First-principles data

Nb$_{4}$CrCN$_{4}$ (I4mm) by r2SCAN => electronic density of states near the Fermi level (within about 0.2 eV) 0.386 states/eV per atom, spin polarization near the Fermi level 2.76 %, maximum local spin moment 2.942 μ_B
CoFe (C2/m), biaxially strained by +1.5% in the (001) plane by PBEsol => electronic density of states near the Fermi level (within about 0.2 eV) 1.804 states/eV per atom, average electron speed at the Fermi level 2.242 10⁵ m/s, spin polarization near the Fermi level 26.07 %, maximum local spin moment 0.552 μ_B, elastic strain energy 6.259 meV per atom, mean in-plane normal stress in the tension-positive convention 6.661 GPa; vs experiment: unstrained CoFe (Pm-3m): ordered moment = 2.9 μB (for Fe, ordered alloy, neutron diffraction and magnetometer)
TaSi$_{4}$C$_{5}$ (P3m1) by PBEsol => electronic density of states near the Fermi level (within about 0.2 eV) 0.282 states/eV per atom
BaAuGa$_{2}$ (Cmcm), at the lattice parameters of BaCuGa$_{2}$ by r2SCAN => electronic density of states near the Fermi level (within about 0.2 eV) 0.383 states/eV per atom, VRH shear modulus G 25.86 GPa, polycrystalline Young's modulus (Hill) 69.62 GPa, Poisson's ratio from the Hill-averaged bulk and shear moduli 0.346, aggregate compressional wave velocity V$_{P}$ 3.572 km s⁻¹, v$_{t}$ (polycrystal) 1.732 km s⁻¹
LaCoZn$_{3}$ (Pm$\bar{3}$m) by AM05 => electronic density of states near the Fermi level (within about 0.2 eV) 0.810 states/eV per atom, maximum local spin moment 0.000 μ_B
C40 TaSi$_{2}$ (P6$_{4}$22) by HSEsol => electronic density of states near the Fermi level (within about 0.2 eV) 0.255 states/eV per atom
MnAlB (Cmmm), at the lattice parameters of MnGaB by r²SCAN+rVV10 => electronic density of states near the Fermi level (within about 0.2 eV) 0.371 states/eV per atom
PbHgSe$_{2}$ (C2/m) by AM05 => electronic density of states near the Fermi level (within about 0.2 eV) 0.167 states/eV per atom
CoPtAgCu (Pmm2) by HSE12s => electronic density of states near the Fermi level (within about 0.2 eV) 0.300 states/eV per atom, spin polarization near the Fermi level -25.64 %, maximum local spin moment 2.759 μ_B
Fe$_{4}$TiSi$_{3}$ (P4/mmm), (001)-plane biaxial strain: +2%, cell clamped out of plane by AM05 => electronic density of states near the Fermi level (within about 0.2 eV) 0.285 states/eV per atom
MnRhCoSi (F$\bar{4}$3m), biaxially strained by -2% in the (001) plane by LDA => electronic density of states near the Fermi level (within about 0.2 eV) 0.525 states/eV per atom, average electron speed at the Fermi level 3.556 10⁵ m/s, spin polarization near the Fermi level 7.14 %, maximum local spin moment 3.103 μ_B, magnetocrystalline anisotropy K per atom (K > 0 for an easy axis) 0.106 meV per atom, volumetric magnetocrystalline anisotropy K$_{mc}$ (positive for easy axis, negative for easy plane) 1.449 MJ/m³
TiPtO$_{4}$ (P2/m) by rev-vdW-DF2 => electronic density of states near the Fermi level (within about 0.2 eV) 0.095 states/eV per atom, ΔE relative to Imm2 -8.75 meV per atom